Simulation summary

| crystal | symmetry | system | lab value | theory | remark | result |
|---|---|---|---|---|---|---|
| ZrC2 | I4_1/amd, No. 141 | - | - | DFT (PBE) | - | N(E) within ~0.2 eV of EF 0.606 states/eV per atom |
| RhCu | Cmmm | - | - | revTPSS | - | N(E) within ~0.2 eV of EF 1.254 states/eV per atom; mean magnitude of the group velocity on the Fermi surface 3.497 10⁵ m/s |
| MoB2 | P6/mmm, No. 191 | on the lattice of VB2 | unstrained MoB2 (phase not stated): Young's modulus 569 GPa | DFT (r2SCAN) | - | N(E) within ~0.2 eV of EF 0.383 states/eV per atom; mean magnitude of the group velocity on the Fermi surface 7.744 10⁵ m/s; G_VRH 239.9 GPa; E_VRH 620.6 GPa; elastic stiffness constant C11 816.1 GPa; elastic stiffness constant C12 298.9 GPa |
| InGa2PBi2 | I-4m2 | +1.5% biaxial strain in the (001) plane | - | DFT (LDA) | - | N(E) within ~0.2 eV of EF 0.154 states/eV per atom |
| cubic double perovskite Sr2FeCoO6 | - | - | - | PBE+U | - | N(E) within ~0.2 eV of EF 0.505 states/eV per atom; spin polarization near the Fermi level -59.90 %; largest single-site spin moment (m_max) 3.619 μB |
| Mn3Ag2Zn5 | P4/mmm | - | - | DFT (LDA) | - | N(E) within ~0.2 eV of EF 0.547 states/eV per atom; spin polarization near the Fermi level -37.13 %; largest single-site spin moment (m_max) 2.727 μB |
| CaPt5 | P6/mmm, No. 191 | - | - | DFT (r2SCAN) | - | N(E) within ~0.2 eV of EF 0.539 states/eV per atom |
| RuCo | R-3m | - | - | PW91 | not the ground state | N(E) within ~0.2 eV of EF 1.350 states/eV per atom; mean magnitude of the group velocity on the Fermi surface 4.165 10⁵ m/s; spin polarization near the Fermi level -7.88 %; largest single-site spin moment (m_max) 0.942 μB |